{"compound": "MnPSi", "space_group": "Cmce, no. 64", "method": "hybrid DFT (HSE06)", "calculated band gap Eg [eV]": 0.67}
{"compound": "BaIN3", "space_group": "I4/mmm, no. 139", "method": "hybrid DFT (HSE06)", "calculated band gap Eg [eV]": 4.65}
{"compound": "ordered Ta0.5Nb0.5SeCl", "space_group": "Pmn2_1, no. 31", "method": "hybrid DFT (HSE06)", "calculated band gap Eg [eV]": 1.32}
{"compound": "AuNa2SbTe4", "space_group": "I-42m, no. 121", "method": "hybrid DFT (HSE06)", "calculated band gap Eg [eV]": 0.00}